Simulation summary

[r2SCAN-D4/SMD//B3LYP-D4] aqueous cleavage of the Si-Si bond of SiF-Si at a corner of a ten-atom cage cut from silicon and capped with H, as on a (111) face (a cluster model of silicon) by HF, explicit solvation by 3 further H2O, 1 mol dm⁻³ etchant, by an associative mechanism (remark: this method missed its lab check; a lower path may exist): Gibbs energy barrier at 25 °C (largest rise from the reactants or any minimum reached first) = 103.9 kJ/mol, log10 of the Eyring rate per bond in s⁻¹ (25 °C, 1 mol/L of etchant) = -5.4
[LC-ωPBE-D3(BJ)/SMD//B3LYP-D4] H3PO4-assisted Si-O hydrolysis step in aqueous etching of SiO2 (modeled by the Si(OH)2F-OSi(OH)3 cluster), associative alternative to the lowest reaction path identified, at 1 M etchant with 3 more explicit waters (remark: this method missed its lab check): Gibbs energy barrier at 25 °C (largest rise from the reactants or any minimum reached first) = 57.7 kJ/mol